Computed values

hexagonal NiSiV (P-62m); PBEsol (remark: not the ground state; without LO-TO splitting); maximum zone-center phonon frequency (no LO-TO splitting): 446 1/cm
AgPS (Pnma); PET-OMat-S (machine-learned potential) (remark: without LO-TO splitting); maximum zone-center phonon frequency (no LO-TO splitting): 496 1/cm
orthorhombic C6H6N2O2 (Pna21); PET-OMat-S+D3(BJ) (machine-learned potential) (remark: without LO-TO splitting); maximum zone-center phonon frequency (no LO-TO splitting): 3352 1/cm
tetragonal GeHf2In (P4/mmm); PET-OMat-S (machine-learned potential) (remark: without LO-TO splitting); maximum zone-center phonon frequency (no LO-TO splitting): 202 1/cm
ZnSnSe (P3m1); PBEsol (remark: without LO-TO splitting); maximum zone-center phonon frequency (no LO-TO splitting): 158 1/cm
tetragonal ordered Mg0.5Cd0.5TlF3 (P4/mmm); PET-MAD-S 1.6 (machine-learned potential) (remark: without LO-TO splitting); maximum zone-center phonon frequency (no LO-TO splitting): 520 1/cm
monoclinic ordered Hf0.5Zr0.5NbO4 (Cm); SevenNet-0 (machine-learned potential) (remark: without LO-TO splitting); maximum zone-center phonon frequency (no LO-TO splitting): 673 1/cm
rhombohedral GaMn2S8Ti3 (R-3m); PBEsol (remark: not the ground state; without LO-TO splitting); maximum zone-center phonon frequency (no LO-TO splitting): 390 1/cm